DFT results

Task: estimate the HSE06 on r2SCAN geometries result for β-Ga<sub>2</sub>O<sub>3</sub> (C2/m) with 4.17% Mn occupancy of the Ga sublattice (N_Mn = 1.6×10²¹ cm⁻³) (r2SCAN cell dimensions of the dopant-free crystal, periodic neutral dopants on 6-coordinate sites with O ligands, local point group m, spin-orbit effects excluded) (remark: not checked against measurements; another form is close in energy, and other methods may prefer it).
Answer: shift of the valence band maximum on doping, referenced to the host atomic cores 0.004 eV, VBM spectral weight 96 %, percentage contribution of manganese to the valence band maximum (VBM) 0.9 %, difference in valence band edge energy between spin channels (minority minus majority) 0.028 eV, shift of the conduction band minimum on doping, referenced to the host atomic cores 0.109 eV and band-unfolding weight of the CBM state 92 %

Task: estimate the r²SCAN result for anatase TiO2 (I41/amd) with Zr on 3.12% of the Ti sites (9.1×10²⁰ cm⁻³) (periodic array of neutral dopants, at the undoped r2SCAN lattice, no spin-orbit coupling) (remark: not checked against measurements).
Answer: shift of the valence band maximum on doping, referenced to the host atomic cores -0.012 eV, VBM spectral weight 99 %, percentage contribution of zirconium to the valence band maximum (VBM) 0.1 %, shift of the conduction band minimum on doping, referenced to the host atomic cores 0.019 eV, band-unfolding weight of the CBM state 97 % and atom-projected weight of Zr at the conduction band edge E<sub>C</sub> 0.6 %

Q: What does r²SCAN give for InAs (F-43m) with Pb on 6.25% of the In sites (1.1×10²¹ cm⁻³) (periodic array of neutral dopants, at the undoped r2SCAN+rVV10 lattice, no spin-orbit coupling) (remark: not checked against measurements; the doped cell's gap is inverted; its carriers are neither clearly free nor bound)?
A: The shift of the valence band maximum on doping, referenced to the host atomic cores is -0.025 eV, the VBM spectral weight is 99 %, the percentage contribution of lead to the valence band maximum (VBM) is 1.3 %, the difference in valence band edge energy between spin channels (minority minus majority) is 0.019 eV, the shift of the conduction band minimum on doping, referenced to the host atomic cores is -0.228 eV and the band-unfolding weight of the CBM state is 89 %.

Task: estimate the LAK on r2SCAN+rVV10 geometries result for I-doped 2H-MoS<sub>2</sub> (P63/mmc) with 2.08% of S sites substituted (7.7×10²⁰ cm⁻³) (layered bulk, periodic dopants (q = 0), undoped r2SCAN+rVV10 cell, w/o SOC) (remark: not checked against measurements; its carriers are neither clearly free nor bound).
Answer: shift of the valence band maximum on doping, referenced to the host atomic cores -0.013 eV, VBM spectral weight 98 %, percentage contribution of iodine to the valence band maximum (VBM) 0.2 %, difference in valence band edge energy between spin channels (minority minus majority) 0.034 eV, shift of the conduction band minimum on doping, referenced to the host atomic cores -0.080 eV and band-unfolding weight of the CBM state 87 %

Task: estimate the TASK on r2SCAN geometries result for ZnO:Ti (P6₃mc) with [Ti] = 5.9×10²⁰ cm⁻³ (1.39% of Zn sites) (periodically repeated neutral dopants, lattice constants fixed at the undoped r2SCAN values, no SOC) (remark: not checked against measurements).
Answer: shift of the valence band maximum on doping, referenced to the host atomic cores -0.013 eV, VBM spectral weight 92 %, percentage contribution of titanium to the valence band maximum (VBM) 0.0 %, shift of the conduction band minimum on doping, referenced to the host atomic cores -0.049 eV, band-unfolding weight of the CBM state 99 % and atom-projected weight of Ti at the conduction band edge E<sub>C</sub> 0.4 %

Q: What does LAK on r2SCAN geometries give for vanadium-doped germanium (Fd-3m) with a substitutional dopant concentration of 6.8×10²⁰ cm⁻³ (1.56 at.%) (neutral dopants in a periodic supercell, undoped r2SCAN lattice parameters, without SOC, CBM taken at L) (remark: not checked against measurements)?
A: The shift of the valence band maximum on doping, referenced to the host atomic cores is -0.080 eV, the VBM spectral weight is 85 %, the percentage contribution of vanadium to the valence band maximum (VBM) is 9.7 %, the difference in valence band edge energy between spin channels (minority minus majority) is 0.116 eV, the shift of the conduction band minimum on doping, referenced to the host atomic cores is 0.079 eV and the band-unfolding weight of the CBM state is 88 %.

Q: What does r²SCAN give for GaAs (F-43m) with Tl replacing 1.56% of the Ga atoms (3.4×10²⁰ cm⁻³) (periodically repeated neutral dopants, lattice constants fixed at the undoped r2SCAN values, no SOC) (remark: not checked against measurements)?
A: The shift of the valence band maximum on doping, referenced to the host atomic cores is 0.018 eV, the VBM spectral weight is 98 %, the percentage contribution of thallium to the valence band maximum (VBM) is 0.9 %, the shift of the conduction band minimum on doping, referenced to the host atomic cores is -0.004 eV, the band-unfolding weight of the CBM state is 100 % and the atom-projected weight of Tl at the conduction band edge E<sub>C</sub> is 0.9 %.

Q: What does LAK on r2SCAN geometries give for Cl-doped cubic ZnS (F-43m) with 6.25% of the S sites substituted (1.6×10²¹ cm⁻³) (periodically repeated neutral dopants, lattice constants fixed at the undoped r2SCAN values, no SOC) (remark: not checked against measurements)?
A: The shift of the valence band maximum on doping, referenced to the host atomic cores is -0.111 eV, the VBM spectral weight is 94 %, the percentage contribution of chlorine to the valence band maximum (VBM) is 1.3 %, the shift of the conduction band minimum on doping, referenced to the host atomic cores is -0.153 eV, the band-unfolding weight of the CBM state is 98 % and the atom-projected weight of Cl at the conduction band edge E<sub>C</sub> is 3.1 %.

Q: What does LAK on r2SCAN geometries give for MgZnO2 (Pmc21) with Sn on 6.25% of the Zn sites (1.3×10²¹ cm⁻³) (ordered alloy, periodic array of neutral dopants, at the undoped r2SCAN lattice, no spin-orbit coupling) (remark: not checked against measurements)?
A: The shift of the valence band maximum on doping, referenced to the host atomic cores is -0.021 eV, the VBM spectral weight is 86 % and the percentage contribution of tin to the valence band maximum (VBM) is 0.0 %.

Q: What does HSE06 on r2SCAN geometries give for InSb (F-43m) with Sn replacing 3.12% of the In atoms (4.5×10²⁰ cm⁻³) (periodic doping, neutral charge state, lattice vectors held at pristine r2SCAN+rVV10 values, SOC off) (remark: not checked against measurements)?
A: The shift of the valence band maximum on doping, referenced to the host atomic cores is -0.037 eV, the VBM spectral weight is 100 %, the percentage contribution of tin to the valence band maximum (VBM) is 0.5 %, the shift of the conduction band minimum on doping, referenced to the host atomic cores is -0.121 eV, the band-unfolding weight of the CBM state is 93 % and the atom-projected weight of Sn at the conduction band edge E<sub>C</sub> is 3.5 %.

Q: What does r²SCAN give for AlAs (F-43m) with Ge replacing 3.12% of the As atoms (6.8×10²⁰ cm⁻³) (periodically repeated neutral dopants, lattice constants fixed at the undoped r2SCAN values, no SOC) (remark: not checked against measurements)?
A: The shift of the valence band maximum on doping, referenced to the host atomic cores is 0.186 eV, the VBM spectral weight is 81 %, the percentage contribution of germanium to the valence band maximum (VBM) is 15 %, the shift of the conduction band minimum on doping, referenced to the host atomic cores is 0.042 eV, the band-unfolding weight of the CBM state is 99 % and the atom-projected weight of Ge at the conduction band edge E<sub>C</sub> is 1.0 %.

Q: What does TASK on r2SCAN geometries give for S-substituted beta-Ga<sub>2</sub>O<sub>3</sub> (C2/m, O-site fraction 1.11%, dopant concentration 6.3×10²⁰ cm⁻³) (periodic array of neutral dopants, site next to 3 Ga (1 tetrahedral), undoped r2SCAN lattice, no SOC) (remark: not checked against measurements)?
A: The shift of the valence band maximum on doping, referenced to the host atomic cores is -0.043 eV, the VBM spectral weight is 82 %, the percentage contribution of sulfur to the valence band maximum (VBM) is 5.1 %, the shift of the conduction band minimum on doping, referenced to the host atomic cores is 0.054 eV, the band-unfolding weight of the CBM state is 99 % and the atom-projected weight of S at the conduction band edge E<sub>C</sub> is 0.6 %.